First-principles data

Within PBE+D3(BJ), WMo3Te8 (Pm) (+1% uniaxial strain along [010], other dimensions held) is found to have a near-Fermi-level density of states (DOS, window half-width ≈ 0.4 eV) of 0.349 states/eV per atom, an E_strained − E_unstrained of 0.869 meV atom⁻¹ and a uniaxial tensile stress (negative in compression) of 1.298 GPa.

Within r²SCAN, TaNb2N3 (P21/m, #11) (uniaxial strain ε = +1% along [001]) is found to have a near-Fermi-level density of states (DOS, window half-width ≈ 0.4 eV) of 0.398 states/eV per atom, an E_strained − E_unstrained of 0.457 meV atom⁻¹ and a uniaxial tensile stress (negative in compression) of 1.625 GPa.

Within EAM (force field), Pd3AuCu4 (Pmm2, #25) (uniaxial strain ε = -1% along [001]) is found to have an E_strained − E_unstrained of 0.473 meV atom⁻¹ and a uniaxial tensile stress (negative in compression) of -1.110 GPa.

Within GGA-PBEsol, rock-salt tin selenide is found to have a crystal density of 6.271 g/cm³, a nearest-neighbor distance averaged over all atoms of 2.969 Å, a length of lattice vector a of 5.938 Å and a mean distance d_avg of the 6 nearest atoms from the Se site of 2.969 Å. As measured, SnSe (Fm-3m) has a = 6.02 Å (cF8). As measured, SnSe (Pnma) has a density of 6.13 g/cm³.

Within GGA-PBE, gallium phosphide (+2.4% equibiaxial strain in (001), other strain components zero) is found to have an average electron effective mass of 0.08 m₀. As measured, GaP (F-43m) has an electron mass of 0.25 m_e (n-type, cyclotron mass, B along [100], pulsed-field cyclotron resonance).

Within GGA-PBE, ZrTiSe4 (Pmmn, #59) (remark: doubtful) is found to have a c lattice constant of 17.81 Å.

Within rVV10, AlB2P3 (P3m1, #156) (remark: doubtful: the average over energy may be far from the value at the Fermi level itself, and can even change the other way) is found to have a near-Fermi-level density of states (DOS, window half-width ≈ 0.4 eV) of 0.212 states/eV per atom.

tungsten mononitride (P63/mmc, #194) was studied in GGA-PBEsol, where its ΔHf equals -0.42 eV/atom. When WN (phase not stated) is measured, the formation enthalpy is -0.124 eV/atom.

Within DFT-LDA, NaLaZr2O6 (Fm-3m, #225) is found to have a ΔHf of -3.41 eV/atom.

MgHgSeTe (R3m, #160) was studied in GGA-PBEsol, where its mean atomic volume equals 30.5 Å³/atom.

silver telluride (I4/mmm, #139) was studied in GGA-PBEsol, where its theoretical electronic band gap equals 0.00 eV. In experiments on Ag2Te (α, monoclinic, P21/c), the band gap is 0.1 eV.

La2CdS4 (Fd-3m, #227) was studied in MACE-MPA-0 (machine-learned potential), where its bulk elastic modulus equals 52 GPa.